Within hybrid DFT (HSE06), BeAlF5 [P4/n] is found to have a theoretical least direct gap of 10.86 eV. Within DFT (r2SCAN), Rh5Cd2SiB2 [P4/mbm] is found to have a net magnetic moment of 0.00 μB per atom. Within r²SCAN+rVV10, a Li2CdSe2(103) slab [P42/nmc] is found to have a surface energy of 0.48 J/m². RbKSnO3 [C2/c] was studied in DFT (r2SCAN), where its volume equals 18.7 Å³ per atom. Mg9Zn2As4Te5 [I-4m2] was studied in r²SCAN+rVV10, where its volume equals 27.6 Å³ per atom. BeAl2Si2O8 [I41/acd] was studied in a fit to the RPA's screening (on r²SCAN's bands), where its inverse range of the screening equals 1.50 Å⁻¹. Within r²SCAN+rVV10, ZnInGaSnAs2P2 [P1] is found to have a volume of 23.7 Å³ per atom. Within r²SCAN, quasi-harmonic to first order, Ca2YTh3Sb6 [C2/m] is found to have a mean linear thermal expansion at 300 K by r2SCAN of 10.1 10⁻⁶/K, a mean linear thermal expansion from 300 to 1000 K by r2SCAN of 10.4 10⁻⁶/K, a mean Grüneisen parameter at 300 K by r2SCAN of 1.42, a thermal pressure coefficient at 300 K by r2SCAN of 1.78 MPa/K, a thermal expansion along a at 300 K by r2SCAN of 9.1 10⁻⁶/K and a thermal expansion along b at 300 K by r2SCAN of 9.4 10⁻⁶/K. a TiVGa6(001) slab [P4/mmm] was studied in r²SCAN+rVV10, where its surface energy equals 1.72 J/m². a MgAl4O2N4H2(0001) slab [P-3m1] was studied in r²SCAN+rVV10, where its ionization potential equals 1.37 eV. Ca2AgTaO6 [P21/m] was studied in the study of doping limits (r²SCAN, against HSE06's band edges), where its n-type doping limit below the conduction-band bottom equals -0.77 eV and its p-type doping limit above the valence-band top equals 1.34 eV. Sc16SnSi15O56 [R-3c] was studied in DFT (r2SCAN), where its net magnetic moment equals 0.00 μB per atom. A neutral O vacancy in CaTh4(AsO4)6 [I-4m2] was studied in DFT (r2SCAN), where its change of the net moment by a vacancy equals 0.00 μB. PtSnSe [Pca21] was studied in r²SCAN+rVV10, where its density equals 10.48 g/cm³, its energy above competing phases equals -110 meV/atom and its cohesive energy equals 4.75 eV/atom. Within r²SCAN+rVV10, NbMoTe3I [Pmmn] is found to have a step in the vacuum level across a free layer of 0.00 eV. CaHf3N4 [P63/mmc] was studied in DFT (r2SCAN), where its formation energy equals -1.88 eV per atom.